Simulation summary

The recoil ejection of MoCl from the surface of Cl/Mo(110) at a coverage of 7.2 atoms/nm² (kick along the outward normal to the group MoCl as a whole with ligands that it shared with its neighbours, which has 10 Mo-Mo, 1 Mo-Cl and 2 Cl-Mo bonds to the surface and whose Mo lies 1.90 Å below the highest atom, 0.84 nm² cell at 0 K, one trajectory after a recoil of 10.42 eV) was studied in r2SCAN molecular dynamics, where its vertical displacement of MoCl at 148.44 fs equals 3.51 angstrom, its vertical displacement of MoCl at 197.56 fs equals 4.03 angstrom and its vertical displacement of MoCl at 255.61 fs equals 4.50 angstrom.